First-principles data

Q: What does mBEEF give for thortveitite-type Mn₂P₂O₇ (remark: not the ground state)?
A: The largest local spin magnetic moment μ_spin is 4.614 μB.

Task: estimate the r²SCAN result for MnKF₆ (space group R3̄m).
Answer: largest local spin magnetic moment μ_spin 2.126 μB

Q: What does r²SCAN give for TlSmS₂ (space group R3̄m)?
A: The largest local spin magnetic moment μ_spin is 5.019 μB.

Task: estimate the HSE result for the Hᵢ (q = 0) defect in ScAgH₄Cr₂O₁₀ (space group P1̄) (supercell of 36 atoms) (remark: doubtful: differences from other cells or methods may come from unequal k-meshes, smearings or other settings).
Answer: largest local spin magnetic moment μ_spin 0.821 μB

Task: estimate the r2SCAN+SOC result for cubic ReK₂Br₆ (remark: not the ground state).
Answer: largest local spin magnetic moment μ_spin 2.426 μB and largest magnitude of the atomic orbital moment μ_L 0.018 μB

Task: estimate the HSEsol result for cubic GaV₄Se₈.
Answer: largest local spin magnetic moment μ_spin 1.444 μB

Task: estimate the r²SCAN result for the Mn_{W} defect in h-WO₃ (space group P6/mmm) (1 out of 6).
Answer: largest local spin magnetic moment μ_spin 2.324 μB

Q: What does GGA-PBEsol give for the V_{F} (q = 0) defect in MoNa₃O₃F₃ (space group R3) (supercell of 30 atoms) (remark: doubtful: the result may have an error that comes from the set-up or the analysis)?
A: The largest local spin magnetic moment μ_spin is 0.300 μB.

Task: estimate the r²SCAN result for the N_{O} defect (6-fold site) in A-type Y₂O₃ (space group P3̄m1) (1 out of 18) (remark: doubtful: differences from other cells or methods may come from unequal k-meshes, smearings or other settings).
Answer: largest local spin magnetic moment μ_spin 0.810 μB

Task: estimate the GGA-PBEsol result for beta-FeSO₄.
Answer: largest local spin magnetic moment μ_spin 3.428 μB
Experimentally, FeSO4 (CrVO4 type, Cmcm) has an ordered moment of 4.1 μB (for Fe).

Q: What does GGA-PBEsol give for the Re_{Si} defect in C-type Lu₂Si₂O₇ (1 out of 6) (remark: doubtful: two programs disagree under PBEsol)?
A: The largest local spin magnetic moment μ_spin is 0.479 μB.

Task: estimate the PBEsol+U result for the (001) surface of HoB12 (space group Fm-3m) (7.4 Å film).
Answer: largest local spin magnetic moment μ_spin 3.991 μB